First-principles data

[a collision-limit estimate on PBE0-D3(BJ)] gas-phase reaction TaBr4 → TaBr3 + Br (remark: not checked against measurements; a ground state's spin is unsure): log10 of the upper limit to the high-pressure-limit rate constant (s⁻¹) at 200 °C = -23.2, log10 of the upper limit to the high-pressure-limit rate constant (s⁻¹) at 300 °C = -16.1, log10 of the upper limit to the high-pressure-limit rate constant (s⁻¹) at 400 °C = -11.1
[a collision-limit estimate on ωB97M-V//PBE0-D3(BJ)] gas-phase reaction HfCp2(NMe2)2 → HfCp2(NMe2) + NMe2 (remark: not checked against measurements): log10 of the upper limit to the high-pressure-limit rate constant (s⁻¹) at 200 °C = -14.1, log10 of the upper limit to the high-pressure-limit rate constant (s⁻¹) at 300 °C = -8.2, log10 of the upper limit to the high-pressure-limit rate constant (s⁻¹) at 400 °C = -4.0
[a collision-limit estimate on PBE0-D3(BJ)] gas-phase reaction [AlMeCl2]2 → 2 AlMeCl2 (remark: not checked against measurements): log10 of the upper limit to the high-pressure-limit rate constant (s⁻¹) at 200 °C = 4.0, log10 of the upper limit to the high-pressure-limit rate constant (s⁻¹) at 300 °C = 6.5, log10 of the upper limit to the high-pressure-limit rate constant (s⁻¹) at 400 °C = 8.3
[a collision-limit estimate on ωB97M(2)//PBE0-D3(BJ)] gas-phase reaction PEt3 → PEt2 + Et (remark: not checked against measurements): log10 of the upper limit to the high-pressure-limit rate constant (s⁻¹) at 200 °C = -13.2, log10 of the upper limit to the high-pressure-limit rate constant (s⁻¹) at 300 °C = -7.4, log10 of the upper limit to the high-pressure-limit rate constant (s⁻¹) at 400 °C = -3.3
[a collision-limit estimate on ωB97M(2)//PBE0-D3(BJ)] gas-phase reaction RhF2 → RhF + F (remark: not checked against measurements; spin-orbit coupling is treated only roughly; the program warned about an electronic state): log10 of the upper limit to the high-pressure-limit rate constant (s⁻¹) at 200 °C = -31.0, log10 of the upper limit to the high-pressure-limit rate constant (s⁻¹) at 300 °C = -22.7, log10 of the upper limit to the high-pressure-limit rate constant (s⁻¹) at 400 °C = -16.9
[a collision-limit estimate on PBE0-D3(BJ)] gas-phase reaction AlH2(SiH3) → AlH(SiH3) + H (remark: not checked against measurements): log10 of the upper limit to the high-pressure-limit rate constant (s⁻¹) at 200 °C = -19.6, log10 of the upper limit to the high-pressure-limit rate constant (s⁻¹) at 300 °C = -13.3, log10 of the upper limit to the high-pressure-limit rate constant (s⁻¹) at 400 °C = -8.9
[a collision-limit estimate on PBE0-D3(BJ)] gas-phase reaction Y(OH)3 → Y(OH)2 + OH (remark: not checked against measurements): log10 of the upper limit to the high-pressure-limit rate constant (s⁻¹) at 200 °C = -37.1, log10 of the upper limit to the high-pressure-limit rate constant (s⁻¹) at 300 °C = -27.5, log10 of the upper limit to the high-pressure-limit rate constant (s⁻¹) at 400 °C = -20.8
[a collision-limit estimate on ωB97M-V//PBE0-D3(BJ)] gas-phase reaction GaHBr2 → GaHBr + Br (remark: not checked against measurements): log10 of the upper limit to the high-pressure-limit rate constant (s⁻¹) at 200 °C = -22.1, log10 of the upper limit to the high-pressure-limit rate constant (s⁻¹) at 300 °C = -15.3, log10 of the upper limit to the high-pressure-limit rate constant (s⁻¹) at 400 °C = -10.5
[a collision-limit estimate on ωB97M(2)//PBE0-D3(BJ)] gas-phase reaction [Al(NMe2)3]2 → 2 Al(NMe2)3 (remark: not checked against measurements): log10 of the upper limit to the high-pressure-limit rate constant (s⁻¹) at 200 °C = -1.5, log10 of the upper limit to the high-pressure-limit rate constant (s⁻¹) at 300 °C = 2.2, log10 of the upper limit to the high-pressure-limit rate constant (s⁻¹) at 400 °C = 4.8
[a collision-limit estimate on CCSD(T)//PBE0-D3(BJ)] gas-phase reaction ZnMe(NEt2) → ZnMe + NEt2 (remark: not checked against measurements): log10 of the upper limit to the high-pressure-limit rate constant (s⁻¹) at 200 °C = -16.9, log10 of the upper limit to the high-pressure-limit rate constant (s⁻¹) at 300 °C = -10.7, log10 of the upper limit to the high-pressure-limit rate constant (s⁻¹) at 400 °C = -6.3
[a collision-limit estimate on CCSD(T)//PBE0-D3(BJ)] gas-phase reaction Hf(OH)(OMe)3 → Hf(OH)(OMe)2 + OMe (remark: not checked against measurements): log10 of the upper limit to the high-pressure-limit rate constant (s⁻¹) at 200 °C = -36.0, log10 of the upper limit to the high-pressure-limit rate constant (s⁻¹) at 300 °C = -26.4, log10 of the upper limit to the high-pressure-limit rate constant (s⁻¹) at 400 °C = -19.6
[a collision-limit estimate on CCSD(T)//PBE0-D3(BJ)] the gas-phase reaction AuMe3(NCMe) → AuMe3 + MeCN, NCMe: acetonitrile (remark: not checked against measurements): log10 of the upper limit to the high-pressure-limit rate constant (s⁻¹) at 200 °C = 8.1, log10 of the upper limit to the high-pressure-limit rate constant (s⁻¹) at 300 °C = 9.7, log10 of the upper limit to the high-pressure-limit rate constant (s⁻¹) at 400 °C = 10.8
[a collision-limit estimate on r2SCAN-D4//PBE0-D3(BJ)] the gas-phase reaction [ZnH(NEtMe)]2 → 2 ZnH(NEtMe) (remark: not checked against measurements): log10 of the upper limit to the high-pressure-limit rate constant (s⁻¹) at 200 °C = 4.7, log10 of the upper limit to the high-pressure-limit rate constant (s⁻¹) at 300 °C = 7.3, log10 of the upper limit to the high-pressure-limit rate constant (s⁻¹) at 400 °C = 9.1
[a collision-limit estimate on CCSD(T)//PBE0-D3(BJ)] gas-phase reaction Ir(acac)(CO)2 → Ir(CO)2 + acac, acac: acetylacetonato (remark: not checked against measurements; spin-orbit coupling is treated only roughly): log10 of the upper limit to the high-pressure-limit rate constant (s⁻¹) at 200 °C = -27.9, log10 of the upper limit to the high-pressure-limit rate constant (s⁻¹) at 300 °C = -19.4, log10 of the upper limit to the high-pressure-limit rate constant (s⁻¹) at 400 °C = -13.5
[a collision-limit estimate on ωB97M(2)//PBE0-D3(BJ)] gas-phase reaction SiMe3(acac) → SiMe3 + acac, acac: acetylacetonato (remark: not checked against measurements): log10 of the upper limit to the high-pressure-limit rate constant (s⁻¹) at 200 °C = -25.6, log10 of the upper limit to the high-pressure-limit rate constant (s⁻¹) at 300 °C = -17.6, log10 of the upper limit to the high-pressure-limit rate constant (s⁻¹) at 400 °C = -12.0
[a collision-limit estimate on PBE0-D3(BJ)] gas-phase reaction SbMe2(NiPr2) → SbMe2 + NiPr2 (remark: not checked against measurements): log10 of the upper limit to the high-pressure-limit rate constant (s⁻¹) at 200 °C = -2.7, log10 of the upper limit to the high-pressure-limit rate constant (s⁻¹) at 300 °C = 1.2, log10 of the upper limit to the high-pressure-limit rate constant (s⁻¹) at 400 °C = 4.0
[a collision-limit estimate on ωB97M-V//PBE0-D3(BJ)] gas-phase reaction SbCl2(NEt2) → SbCl2 + NEt2 (remark: not checked against measurements): log10 of the upper limit to the high-pressure-limit rate constant (s⁻¹) at 200 °C = -6.0, log10 of the upper limit to the high-pressure-limit rate constant (s⁻¹) at 300 °C = -1.6, log10 of the upper limit to the high-pressure-limit rate constant (s⁻¹) at 400 °C = 1.5
[a collision-limit estimate on ωB97M(2)//PBE0-D3(BJ)] gas-phase reaction SiF3(StBu) → SiF3 + StBu (remark: not checked against measurements): log10 of the upper limit to the high-pressure-limit rate constant (s⁻¹) at 200 °C = -24.4, log10 of the upper limit to the high-pressure-limit rate constant (s⁻¹) at 300 °C = -16.8, log10 of the upper limit to the high-pressure-limit rate constant (s⁻¹) at 400 °C = -11.4
[a collision-limit estimate on PBE0-D3(BJ)] gas-phase reaction [Bi(OMe)3]2 → 2 Bi(OMe)3 (remark: not checked against measurements; at the collision or kT/h limit): log10 of the upper limit to the high-pressure-limit rate constant (s⁻¹) at 400 °C = 13.1
[a collision-limit estimate on PBE0-D3(BJ)] gas-phase reaction Cu(hfac)(PEt3) → Cu(hfac) + PEt3, hfac: hexafluoroacetylacetonato (remark: not checked against measurements): log10 of the upper limit to the high-pressure-limit rate constant (s⁻¹) at 200 °C = -4.7, log10 of the upper limit to the high-pressure-limit rate constant (s⁻¹) at 300 °C = -0.6, log10 of the upper limit to the high-pressure-limit rate constant (s⁻¹) at 400 °C = 2.3
[a collision-limit estimate on r2SCAN-D4//PBE0-D3(BJ)] the gas-phase reaction GaEt3(NCMe) → GaEt3 + MeCN, NCMe: acetonitrile (remark: not checked against measurements): log10 of the upper limit to the high-pressure-limit rate constant (s⁻¹) at 200 °C = 11.9, log10 of the upper limit to the high-pressure-limit rate constant (s⁻¹) at 300 °C = 12.8
[a collision-limit estimate on CCSD(T)//PBE0-D3(BJ)] gas-phase reaction Si(nBu)(OMe)3 → Si(OMe)3 + nBu (remark: not checked against measurements): log10 of the upper limit to the high-pressure-limit rate constant (s⁻¹) at 200 °C = -22.9, log10 of the upper limit to the high-pressure-limit rate constant (s⁻¹) at 300 °C = -15.3, log10 of the upper limit to the high-pressure-limit rate constant (s⁻¹) at 400 °C = -9.9
[a collision-limit estimate on r2SCAN-D4//PBE0-D3(BJ)] the gas-phase reaction YCp2I → YCp2 + I (remark: not checked against measurements): log10 of the upper limit to the high-pressure-limit rate constant (s⁻¹) at 200 °C = -27.0, log10 of the upper limit to the high-pressure-limit rate constant (s⁻¹) at 300 °C = -19.3, log10 of the upper limit to the high-pressure-limit rate constant (s⁻¹) at 400 °C = -14.0
[a collision-limit estimate on PBE0-D3(BJ)] the gas-phase reaction NiCl2(SMe2) → NiCl2 + Me2S (remark: not checked against measurements): log10 of the upper limit to the high-pressure-limit rate constant (s⁻¹) at 200 °C = 4.5, log10 of the upper limit to the high-pressure-limit rate constant (s⁻¹) at 300 °C = 6.6, log10 of the upper limit to the high-pressure-limit rate constant (s⁻¹) at 400 °C = 8.1
[a collision-limit estimate on ωB97M(2)//PBE0-D3(BJ)] gas-phase reaction GeH2(thf) → GeH2 + THF, thf: tetrahydrofuran (remark: not checked against measurements): log10 of the upper limit to the high-pressure-limit rate constant (s⁻¹) at 200 °C = 8.2, log10 of the upper limit to the high-pressure-limit rate constant (s⁻¹) at 300 °C = 9.7, log10 of the upper limit to the high-pressure-limit rate constant (s⁻¹) at 400 °C = 10.7
[a collision-limit estimate on r2SCAN-D4//PBE0-D3(BJ)] the gas-phase reaction NiCl2(tmeda) → NiCl2 + tmeda, tmeda: tetramethylethylenediamine (remark: not checked against measurements): log10 of the upper limit to the high-pressure-limit rate constant (s⁻¹) at 200 °C = -5.7, log10 of the upper limit to the high-pressure-limit rate constant (s⁻¹) at 300 °C = -1.4, log10 of the upper limit to the high-pressure-limit rate constant (s⁻¹) at 400 °C = 1.5
[a collision-limit estimate on ωB97M-V//PBE0-D3(BJ)] gas-phase reaction Y(NiPr2)3 → Y(NiPr2)2 + NiPr2 (remark: not checked against measurements): log10 of the upper limit to the high-pressure-limit rate constant (s⁻¹) at 200 °C = -21.2, log10 of the upper limit to the high-pressure-limit rate constant (s⁻¹) at 300 °C = -13.8, log10 of the upper limit to the high-pressure-limit rate constant (s⁻¹) at 400 °C = -8.6
[a collision-limit estimate on CCSD(T)//PBE0-D3(BJ)] gas-phase reaction TeH(NHMe) → TeH + NHMe (remark: not checked against measurements; spin-orbit coupling is treated only roughly): log10 of the upper limit to the high-pressure-limit rate constant (s⁻¹) at 200 °C = -3.3, log10 of the upper limit to the high-pressure-limit rate constant (s⁻¹) at 300 °C = 0.3, log10 of the upper limit to the high-pressure-limit rate constant (s⁻¹) at 400 °C = 2.8
[a collision-limit estimate on PBE0-D3(BJ)] gas-phase reaction Ru(C6H6)(chd) → Ru(chd) + C6H6, chd: 1,3-cyclohexadiene (remark: not checked against measurements): log10 of the upper limit to the high-pressure-limit rate constant (s⁻¹) at 200 °C = -14.0, log10 of the upper limit to the high-pressure-limit rate constant (s⁻¹) at 300 °C = -8.3, log10 of the upper limit to the high-pressure-limit rate constant (s⁻¹) at 400 °C = -4.3
[a collision-limit estimate on CCSD(T)//PBE0-D3(BJ)] gas-phase reaction RuCpEt(CO)2 → RuCpEt(CO) + CO (remark: not checked against measurements): log10 of the upper limit to the high-pressure-limit rate constant (s⁻¹) at 200 °C = 2.4, log10 of the upper limit to the high-pressure-limit rate constant (s⁻¹) at 300 °C = 5.1, log10 of the upper limit to the high-pressure-limit rate constant (s⁻¹) at 400 °C = 7.0
[a collision-limit estimate on CCSD(T)//PBE0-D3(BJ)] gas-phase reaction SiMe(OH)3 → Si(OH)3 + Me (remark: not checked against measurements): log10 of the upper limit to the high-pressure-limit rate constant (s⁻¹) at 200 °C = -26.5, log10 of the upper limit to the high-pressure-limit rate constant (s⁻¹) at 300 °C = -18.8, log10 of the upper limit to the high-pressure-limit rate constant (s⁻¹) at 400 °C = -13.3
[a collision-limit estimate on ωB97M(2)//PBE0-D3(BJ)] the gas-phase reaction ZrCp2(NEtMe)2 → ZrCp2(NEtMe) + NEtMe (remark: not checked against measurements): log10 of the upper limit to the high-pressure-limit rate constant (s⁻¹) at 200 °C = -11.3, log10 of the upper limit to the high-pressure-limit rate constant (s⁻¹) at 300 °C = -5.7, log10 of the upper limit to the high-pressure-limit rate constant (s⁻¹) at 400 °C = -1.7